{"compound": "L12 TiAl3", "space_group": "Pm-3m", "system": "W substituting for Ti, 12.5% W", "method": "DFT (LDA)", "density of states within about 0.4 eV of the Fermi energy [states/eV per atom]": 0.605}